Computed values

Task: estimate the PBEsol ΔSCF on r2SCAN+rVV10 geometries result for a C atom (in C9H17N2Zr; bonded to H, 2 C and Zr; one of 5 alike) of the adsorbed product of the step O-H* + ZrCp(NMe2)3 → O-Zr(C5H5)(NMe2)2* + HNMe2 on hydroxylated (-111) surface of monoclinic HfO2 with 2.3 terminal and 2.3 bridging OH groups per nm² (coverage 0.76 per nm²) (remark: its lab check passed, but had no case like this; the product may have lower forms).
Answer: core-level C 1s binding energy (from the vacuum level of the adsorbate-free surface, calibrated to one measured line) 289.68 eV

Task: estimate the PBEsol ΔSCF on r2SCAN+rVV10 geometries result for a C atom (bonded to N and 5 Ta of the surface) of reacted CF2 (split into C (on N and Ta) and 2 × F (on Ta)) on bare cubic TaN(100), distorted (coverage 0.65 per nm²) (remark: its lab check passed, but had no case like this; the thin slab distorts; the surface is metastable, as it has a lower form; the slab is probably too thin, so it may be 0.4 eV off; other products may be lower).
Answer: core-level C 1s binding energy (from the Fermi level, calibrated to one measured line) 284.36 eV

Task: estimate the HSE06 ΔSCF on r2SCAN+rVV10 geometries result for a C atom (bonded to 2 F and C) of intact adsorbed hexafluorobutadiene on bare, unpassivated (-111) surface of the monoclinic polymorph of ZrO2 (coverage 0.75 per nm²) (remark: its lab check passed, but had no case like this; at best metastable, as a reacted form is lower).
Answer: core-level C 1s binding energy (from the vacuum level of the adsorbate-free surface, calibrated to one measured line) 294.80 eV

Q: What does r2SCAN ΔSCF on r2SCAN+rVV10 geometries give for a C atom (in C5H7CuO2; bonded to O and 2 C; one of 2 alike) of the adsorbed product of the step Cu(acac)2 → Cu(acac)* + acac* on uncovered (111) face of iridium (coverage 0.98 per nm²) (remark: its lab check passed, but had no case like this; the product may have lower forms; a charge-transfer final state, so the main line may lie higher)?
A: The core-level C 1s binding energy (from the Fermi level, calibrated to one measured line) is 286.05 eV.

Q: What does PBEsol ΔSCF on r2SCAN+rVV10 geometries give for a C atom (in C8H21HfO4; bonded to 3 H and C; C-C 1.52 Å; one of 3 alike) of reacted Hf(OEt)4 (turned into C8H21HfO4 (with H from the slab, on Ru)) on (0001) surface of ruthenium with every fcc hollow occupied by one hydrogen atom (coverage 0.63 per nm²) (remark: its lab check passed, but had no case like this; other products may be lower)?
A: The core-level C 1s binding energy (from the Fermi level, calibrated to one measured line) is 284.53 eV.

Task: estimate the r2SCAN ΔSCF on r2SCAN+rVV10 geometries result for a C atom (in C4O4W; bonded to O and W; one of 4 alike) of the adsorbed product of the step W(CO)5* → W(CO)4* + CO* (earlier: W(CO)6 dissociates at its bond to CO) on uncovered (111) face of platinum (coverage 0.94 per nm²) (remark: its lab check passed, but had no case like this; the program warned about the relaxation's electronic state; the product may have lower forms).
Answer: core-level C 1s binding energy (from the Fermi level, calibrated to one measured line) 285.32 eV

Task: estimate the PBEsol ΔSCF on r2SCAN+rVV10 geometries result for a C atom (in C6H17N2Si; bonded to 3 H and N; C-N 1.50 Å; one of 3 alike) of reacted SiMe2(NMe2)2 (split into C6H17N2Si (on N and Si) and H (on N)) on bare β-Si3N4(0001) (coverage 0.67 per nm²) (remark: its lab check passed, but had no case like this; the surface is metastable, as it has a lower form; other products may be lower).
Answer: core-level C 1s binding energy (from the vacuum level of the adsorbate-free surface, calibrated to one measured line) 291.61 eV

Task: estimate the PBEsol ΔSCF on r2SCAN+rVV10 geometries result for a C atom (in C10H24N3O3W; bonded to 3 H and N) of the adsorbed product of the step O-W(NtBu)2(NMe2)* + O3 → O-W(NtBu)2(NMeCH2-OOOH)* (earlier: W(NtBu)2(NMe2)2 binds at O-H and loses NMe2 as HNMe2) on α-cristobalite SiO2(101) with 4.9 Q³ silanols/nm² (coverage 0.61 per nm²) (remark: its lab check passed, but had no case like this; the product may have lower forms).
Answer: core-level C 1s binding energy (from the vacuum level of the adsorbate-free surface, calibrated to one measured line) 291.17 eV

Q: What does RPBE ΔSCF on r2SCAN+rVV10 geometries give for a C atom (bonded to H and 2 C) of intact adsorbed NiCp2 on pristine RuAl(110) (coverage 1.00 per nm²) (remark: its lab check passed, but had no case like this; partly dissociated, with a bond stretched by over 18%)?
A: The core-level C 1s binding energy (from the Fermi level, calibrated to one measured line) is 283.53 eV.

Q: What does HSE06 ΔSCF on r2SCAN+rVV10 geometries give for a C atom (bonded to H, N and C; one of 2 alike) of intact adsorbed pyridine on wurtzite ZnO(10-10) bearing 11.9 F per nm² after fluorination (coverage 0.75 per nm²) (remark: its lab check passed, but had no case like this; the surface is metastable, as it has a lower form; a bond of the surface opens)?
A: The core-level C 1s binding energy (from the vacuum level of the adsorbate-free surface, calibrated to one measured line) is 292.67 eV.

Q: What does r2SCAN ΔSCF on r2SCAN+rVV10 geometries give for a C atom (bonded to 3 C and Ru) of intact adsorbed Ru(EtCp)2 on p(2×2) asymmetric-dimer reconstruction of clean Ge(100) (coverage 0.78 per nm²) (remark: its lab check passed, but had no case like this; partly dissociated, with a bond stretched by over 18%; less sure, as electrons probably drifted into a level that the hole pulls down)?
A: The core-level C 1s binding energy (from the vacuum level of the adsorbate-free surface, calibrated to one measured line) is 290.04 eV.

Q: What does PBEsol ΔSCF on r2SCAN+rVV10 geometries give for a C atom (in C3H9Si; bonded to 3 H and Si; one of 3 alike) of reacted SiMe3(NHSiMe3) (split into C3H9Si (on Si) and C3H10NSi (on Si)) on clean (010)-oriented NiSi surface (Pnma convention, b shorter than a and c) (coverage 0.44 per nm²) (remark: its lab check passed, but had no case like this; the thin slab distorts; the surface is metastable, as it has a lower form; other products may be lower)?
A: The core-level C 1s binding energy (from the Fermi level, calibrated to one measured line) is 283.96 eV.

Task: estimate the PBEsol ΔSCF on r2SCAN+rVV10 geometries result for a C atom (in C9H21O3Ti; bonded to 3 H and C; one of 6 alike) of reacted Ti(OiPr)4 (split into C9H21O3Ti (on Mo and O) and C3H7O (on Mo)) on O(2×1)/Mo(110) with threefold-hollow adsorption at θ_O = 0.5 (coverage 0.55 per nm²) (remark: its lab check passed, but had no case like this; other products may be lower).
Answer: core-level C 1s binding energy (from the Fermi level, calibrated to one measured line) 284.63 eV

Q: What does HSE06 ΔSCF on r2SCAN+rVV10 geometries give for a C atom (in CH3Ga; bonded to 3 H and Ga) of the adsorbed product of the step O-H* + O-GaMe2* → (O)2GaMe* + CH4 (earlier: GaMe3 binds at O-H and loses Me as CH4) on hydroxylated rutile SnO2(110), 4.7 OH_t and 4.7 OH_b per nm² (coverage 0.78 per nm²) (remark: its lab check passed, but had no case like this; the product may have lower forms)?
A: The core-level C 1s binding energy (from the vacuum level of the adsorbate-free surface, calibrated to one measured line) is 289.11 eV.

Q: What does HSE06 ΔSCF on r2SCAN+rVV10 geometries give for a C atom (in C9H24N3Zr; bonded to 3 H and N; one of 3 alike) of the adsorbed product of the step O-H* + Zr(NEtMe)4 → O-Zr(NEtMe)3* + HNEtMe on OH-terminated amorphous Ta2O5 (4.7 OH nm⁻²) (coverage 0.79 per nm²) (remark: its lab check passed, but had no case like this; one small patch, and a learned potential made the glass; the surface is metastable, as it has a lower form; the product may have lower forms)?
A: The core-level C 1s binding energy (from the vacuum level of the adsorbate-free surface, calibrated to one measured line) is 290.24 eV.

Task: estimate the HSE06 ΔSCF on r2SCAN+rVV10 geometries result for a C atom (bonded to O and W, and to N of the surface; C-O 1.29 Å, C-W 2.20 Å, C-surface N 1.44 Å) of intact adsorbed W(CO)6 on bare AlN(10-10) (coverage 1.08 per nm²) (remark: its lab check passed, but had no case like this; at best metastable, as a reacted form is lower; a bond of the surface opens; less sure, as electrons probably drifted into a level that the hole pulls down).
Answer: core-level C 1s binding energy (from the vacuum level of the adsorbate-free surface, calibrated to one measured line) 291.47 eV

Q: What does PBEsol ΔSCF on r2SCAN+rVV10 geometries give for a C atom (in C2H5N; bonded to 3 H and N) of reacted SiMe2(NMe2)2 (split into C4H12NSi (on Ta), C2H5N (on Ta) and H (on Ta)) on uncovered (110) face of tantalum (coverage 0.81 per nm²) (remark: its lab check passed, but had no case like this; other products may be lower)?
A: The core-level C 1s binding energy (from the Fermi level, calibrated to one measured line) is 285.54 eV.

Task: estimate the PBEsol ΔSCF on r2SCAN+rVV10 geometries result for a C atom (bonded to N and 3 C; one of 2 alike) of intact adsorbed SiH2(NHtBu)2 on uncovered (111) face of copper (coverage 0.67 per nm²) (remark: its lab check passed, but had no case like this; a charge-transfer final state, so the main line may lie higher).
Answer: core-level C 1s binding energy (from the Fermi level, calibrated to one measured line) 286.37 eV

Q: What does r2SCAN ΔSCF on r2SCAN+rVV10 geometries give for a C atom (bonded to 3 H and N; one of 3 alike) of intact adsorbed AlH3(NMe3) on α-Al2O3 (0001) (hydroxylated, bridging OH: 15.3 nm⁻²) (coverage 0.73 per nm²) (remark: its lab check passed, but had no case like this)?
A: The core-level C 1s binding energy (from the vacuum level of the adsorbate-free surface, calibrated to one measured line) is 290.88 eV.

Task: estimate the PBEsol ΔSCF on r2SCAN+rVV10 geometries result for a C atom (bonded to 3 H and C) of intact adsorbed EtOH on Si(111)-2×2 with adatoms plus rest atoms, clean (coverage 0.65 per nm²) (remark: the real surface's full reconstruction is left out).
Answer: core-level C 1s binding energy (from the vacuum level of the adsorbate-free surface, calibrated to one measured line) 290.60 eV

Task: estimate the PBEsol ΔSCF on r2SCAN+rVV10 geometries result for a C atom (bonded to H and 2 C; one of 5 alike) of intact adsorbed aniline on bare (010) face of beta-Ga2O3 (coverage 0.73 per nm²) (remark: its lab check passed, but had no case like this; the surface is metastable, as it has a lower form).
Answer: core-level C 1s binding energy (from the vacuum level of the adsorbate-free surface, calibrated to one measured line) 291.02 eV

Q: What does PBEsol ΔSCF on r2SCAN+rVV10 geometries give for a C atom (in CO; bonded to O, and to 3 Rh of the surface) of the adsorbed product of the step Ni(CO)4 → Ni(CO)3* + CO* on uncovered (111) face of rhodium (coverage 1.01 per nm²) (remark: its lab check passed, but had no case like this; the product may have lower forms)?
A: The core-level C 1s binding energy (from the Fermi level, calibrated to one measured line) is 285.41 eV.

Q: What does r2SCAN ΔSCF on r2SCAN+rVV10 geometries give for a C atom (in C2H6N; bonded to 3 H and N; one of 2 alike) of the adsorbed product of the step Ti(NMe2)4 → Ti(NMe2)3* + NMe2* on W(110), with half a layer of O in threefold hollows (2×1) (coverage 0.88 per nm²) (remark: its lab check passed, but had no case like this; the product may have lower forms)?
A: The core-level C 1s binding energy (from the Fermi level, calibrated to one measured line) is 285.24 eV.

Q: What does r2SCAN ΔSCF on r2SCAN+rVV10 geometries give for a C atom (bonded to 2 H, C and Al; one of 3 alike) of intact adsorbed AlEt3 on bare MgO(100) (coverage 0.71 per nm²) (remark: its lab check passed, but had no case like this)?
A: The core-level C 1s binding energy (from the vacuum level of the adsorbate-free surface, calibrated to one measured line) is 287.69 eV.